crystal; space group; method; bulk modulus [GPa]; lab value
monoclinic Nb7O17; C2/c, #15; r2SCAN meta-GGA; 132; -
PtO; P42/mmc; r2SCAN meta-GGA; 211; -
Sn3Ge; Pmma; r2SCAN meta-GGA; 48; -
PbCl2; Fm-3m; r2SCAN meta-GGA; 42; PbCl2 (Pnma): bulk modulus = 34 GPa